Calculated properties

BiZnInS4 (Imma, no. 74), at 300 K / DFT-r2SCAN / third-order anharmonic force in classically sampled thermal configurations as a percent of the harmonic force 20 / four-phonon percentage of the total scattering rate of heat-carrying phonons 10 / off-diagonal contribution to lattice thermal conductivity in percent 10
Tl2Nb3Br9 (C2/m, no. 12), at 600 K / r2SCAN+rVV10 / third-order anharmonic force in classically sampled thermal configurations as a percent of the harmonic force 25 / four-phonon percentage of the total scattering rate of heat-carrying phonons 24 / off-diagonal contribution to lattice thermal conductivity in percent 50
niobium oxide trifluoride (Aem2, no. 39), at 300 K / r2SCAN+rVV10 / third-order anharmonic force in classically sampled thermal configurations as a percent of the harmonic force 16 / four-phonon percentage of the total scattering rate of heat-carrying phonons 21 / off-diagonal contribution to lattice thermal conductivity in percent 14
O3-sodium cobalt oxide, at 600 K / r2SCAN+U / third-order anharmonic force in classically sampled thermal configurations as a percent of the harmonic force 20 / four-phonon percentage of the total scattering rate of heat-carrying phonons 16 / off-diagonal contribution to lattice thermal conductivity in percent 2